Calculations on dissolved Os in NiSi in Pnma (rich limits set by the pure elements or spontaneous vacancies, ignoring other compounds) with DFT-r2SCAN (remark: this method missed its lab check) yield an equilibrium activation energy of diffusion by Ni vacancies, from its most stable site (Ni-rich) of 5.09 eV and an equilibrium activation energy of diffusion by Ni vacancies, from its most stable site (Si-rich) of 4.14 eV.